crystal, space group, case, theory, mean electron mass [m_e], expt.
wurtzite CdS, P63mc, at 4 GPa, TASK, 0.22, CdS (P63mc) at ambient pressure: electron mass 0.21 m_e (average weighted mass)